Li2MgNb4Ru4Ge4 (P-42m) / HSE06 hybrid DFT / E_form: -0.53 eV/atom
NaCu7Ti2Se8 (F-43m) / HSE06 hybrid DFT / volume: 21.5 Å3/atom
Al2GeSe (P-4m2), temperature: 300, grain: 20 / r²SCAN+rVV10 / κ_L along the highest-κ direction at 300 K (r2SCAN, BTE): 25.11 W/m-K / isotopically pure average lattice thermal conductivity at 300 K (r2SCAN, BTE): 25.96 W/m-K / four-phonon contribution to the total scattering rate of heat-carrying phonons at 300 K (BTE, r2SCAN): 9.0 % / MFP below which phonons contribute 50% of κ_lat at 300 K (r²SCAN, BTE): 117.7 nm / BTE-calculated LTC along the a axis at 300 K using r2SCAN: 25.11 W/m-K / κ_ph(300 K) parallel to b from the Peierls–Boltzmann equation at the r²SCAN level: 25.11 W/m-K
V5MoSi2 (P-4m2) / r2SCAN meta-GGA / crystallographic density D_x: 6.46 g/cc / E_compound − E_competing phases: 2 meV/atom / cohesive energy per atom: 5.30 eV/atom / DOS at E_F: 1.11 per eV per atom